At the r2SCAN level, Y6Ag5Bi [Immm] shows a states at the Fermi level of 0.70 per eV per atom.
According to r²SCAN+rVV10, La4SBr5 [C2/m] has a states at the Fermi level of 0.25 per eV per atom.